Simulation summary

| compound | case | theory | average Ni–O bond distance for coordinated carboxy groups [Å] | average Ni–N(amine) bond length [Å] | average Ni–O_w bond distance [Å] | count of donated hydrogen bonds to outer-sphere water | number of H-bonds accepted from outer-shell waters |
|---|---|---|---|---|---|---|---|
| [Ni(C4H5NO4)(H2O)3] dissolved in water | octahedral, triplet, ligand bound by 1 amine N and 2 carboxyl O; ligand, in any protonation state: iminodiacetate | B3LYP-D4/C-PCM with 12 explicit outer waters | 2.056 | 2.111 | 2.128 | 6 | 8 |